First-principles data

Calculations on an inhibitor layer of (dimethylamino)trimethylsilane (bound by SiMe3(NMe2) → SiC3H9* + C2H6N*) on (2×2)-O/Ru(0001) with 1/4 ML of O at hcp sites (1.76 nm² cell) with RPBE//r2SCAN+rVV10 (remark: r2SCAN+rVV10 missed its lab check on layers' densities and losses) yield a saturation coverage (until sites run out or further molecules gain over 0.7 eV less than the first) of 1.1 molecules per nm².

Calculations on an inhibitor layer of butylphosphonic acid (bound by BuPO3H2 + OH* → PC4H10O3* + H2O) on a-Al2O3 with an OH site density of 7.2 sites/nm² (1.11 nm² cell) with HSE06-D3(BJ)//r2SCAN+rVV10 (remark: r2SCAN+rVV10 missed its lab check on layers' densities and losses; one patch of a glass that a learned potential made; the slab has a lower form) yield a saturation coverage (until sites run out or further molecules gain over 1.2 eV less than the first) of 5.4 molecules per nm².

With HSE06-D3(BJ)//r2SCAN+rVV10, we obtain for an inhibitor layer of hexafluoroacetylacetone (enol) (bound by Hhfac + OH* → C5HO2F6* + H2O) on a-HfO2 with an OH site density of 6.7 sites/nm² (1.19 nm² cell) (remark: r2SCAN+rVV10 missed its lab check on layers' densities and losses; one patch of a glass that a learned potential made) a saturation coverage (until sites run out or further molecules gain over 0.6 eV less than the first) of 2.5 molecules per nm².

Calculations on an inhibitor layer of butanethiol (bound by BuSH + OH* → C4H9S* + H2O) on a-TiO2 with an OH site density of 4.1 sites/nm² (1.46 nm² cell) with ωB97M-V//r2SCAN+rVV10 (remark: r2SCAN+rVV10 missed its lab check on layers' densities and losses; one patch of a glass that a learned potential made; the full layer is unfavourable at 200 °C and 100 Pa) yield a saturation coverage (until sites run out or further molecules gain over 0.6 eV less than the first) of 2.7 molecules per nm².

Calculations on an inhibitor layer of aniline (bound by aniline → C6H6N* + ½ H2) on pristine (110) surface of NiAl (0.92 nm² cell) with rev-vdW-DF2//r2SCAN+rVV10 (remark: r2SCAN+rVV10 missed its lab check on layers' densities and losses) yield a saturation coverage (until sites run out or further molecules gain over 0.5 eV less than the first) of 4.3 molecules per nm².

With optB88-vdW//r2SCAN+rVV10, we obtain for an inhibitor layer of acetylacetone (enol) (bound by Hacac → C5H7O2* + H*) on clean C54-TiSi2(001) (1.57 nm² cell) (remark: r2SCAN+rVV10 missed its lab check on layers' densities and losses; the slab has a lower form) a saturation coverage (until sites run out or further molecules gain over 1.7 eV less than the first) of 2.6 molecules per nm².

Calculations on an inhibitor layer of acetic acid (bound by AcOH → C2H3O2* + ½ H2) on pristine (100) surface of TiN (1.78 nm² cell) with rev-vdW-DF2//r2SCAN+rVV10 (remark: r2SCAN+rVV10 missed its lab check on layers' densities and losses) yield a saturation coverage (until sites run out or further molecules gain over 1.5 eV less than the first) of 5.6 molecules per nm².

Calculations on an inhibitor layer of CF3C2H4SH (bound by CF3C2H4SH → C3H4SF3* + ½ H2) on bare (110) face of molybdenum (1.54 nm² cell) with r2SCAN+rVV10 (remark: this method missed its lab check on layers' densities and losses; its electronic state is in doubt) yield a saturation coverage (until sites run out or further molecules gain over 1.8 eV less than the first) of 5.9 molecules per nm².

Calculations on an inhibitor layer of acetic acid (bound by AcOH + OH* → C2H3O2* + H2O) on Cu2O(100) with 5.6 bridging OH per nm² (a model of copper's native oxide) (1.43 nm² cell) with rev-vdW-DF2//r2SCAN+rVV10 (remark: r2SCAN+rVV10 missed its lab check on layers' densities and losses) yield a saturation coverage (until sites run out or further molecules gain over 0.7 eV less than the first) of 5.6 molecules per nm².

Calculations on an inhibitor layer of butanethiol (bound by BuSH → C4H9S* + ½ H2) on bare (110) face of copper (1.08 nm² cell) with rev-vdW-DF2//r2SCAN+rVV10 (remark: r2SCAN+rVV10 missed its lab check on layers' densities and losses) yield a saturation coverage (until sites run out or further molecules gain over 1.4 eV less than the first) of 5.6 molecules per nm².

With rev-vdW-DF2//r2SCAN+rVV10, we obtain for an inhibitor layer of butyl(dimethylamino)dimethylsilane (bound by SiMe2(nBu)(NMe2) → SiC8H20N* + ½ H2) on bare (110) face of tungsten (1.48 nm² cell) (remark: r2SCAN+rVV10 missed its lab check on layers' densities and losses) a saturation coverage (until sites run out or further molecules gain over 1.5 eV less than the first) of 2.0 molecules per nm².

Calculations on an inhibitor layer of 1,2-ethanedithiol (bound by ethanedithiol + NH2* → C2H5S2* + NH3) on amorphous Si3N4 with 4.3 NH2 and 4.3 NH per nm² (1.16 nm² cell) with HSE06-D3(BJ)//r2SCAN+rVV10 (remark: r2SCAN+rVV10 missed its lab check on layers' densities and losses; one patch of a glass that a learned potential made; the slab has a lower form; this layer may not form) yield a saturation coverage (until sites run out or further molecules gain over 0.6 eV less than the first) of 3.4 molecules per nm².

With ωB97M-V//r2SCAN+rVV10, we obtain for an inhibitor layer of 1,3-diisopropylimidazol-2-ylidene (bound by IiPr + H* → C9H17N2*) on amorphous SiO2 with 4.1 OH per nm² (1.45 nm² cell) (remark: r2SCAN+rVV10 missed its lab check on layers' densities and losses; one more molecule would fit; one patch of a glass that a learned potential made; the slab has a lower form) a saturation coverage (until sites run out or further molecules gain over 0.6 eV less than the first) of 0.7 molecules per nm².

With optB88-vdW//r2SCAN+rVV10, we obtain for an inhibitor layer of ethanol (bound by EtOH → C2H5O* + ½ H2) on bare Co(0001) (1.47 nm² cell) (remark: r2SCAN+rVV10 missed its lab check on layers' densities and losses) a saturation coverage (until sites run out or further molecules gain over 0.5 eV less than the first) of 5.4 molecules per nm².

Calculations on an inhibitor layer of butylphosphonic acid (bound by BuPO3H2 + OH* → PC4H10O3* + H2O) on model native oxide of W: a-WO3, 4.1 OH nm⁻² (1.46 nm² cell) with ωB97M-V//r2SCAN+rVV10 (remark: r2SCAN+rVV10 missed its lab check on layers' densities and losses; one more molecule would fit; one patch of a glass that a learned potential made) yield a saturation coverage (until sites run out or further molecules gain over 0.6 eV less than the first) of 2.0 molecules per nm².

With r2SCAN+rVV10, we obtain for an inhibitor layer of bis(dimethylamino)dimethylsilane (bound by SiMe2(NMe2)2 + H* → SiC4H12N* + C2H7N) on a-Ta2O5 with an OH site density of 4.7 sites/nm² (1.27 nm² cell) (remark: this method missed its lab check on layers' densities and losses; one patch of a glass that a learned potential made; the slab has a lower form) a saturation coverage (until sites run out or further molecules gain over 1.0 eV less than the first) of 3.1 molecules per nm².

With r2SCAN+rVV10, we obtain for an inhibitor layer of acetylacetone (enol) (bound by Hacac + OH* → C5H7O2* + H2O) on disordered RuO2 layer on Ru(0001), with 3.8 OH per nm² (a model of ruthenium's native oxide) (1.57 nm² cell) (remark: this method missed its lab check on layers' densities and losses; one patch of a glass that a learned potential made; sensitive to the site) a saturation coverage (until sites run out or further molecules gain over 1.2 eV less than the first) of 2.5 molecules per nm².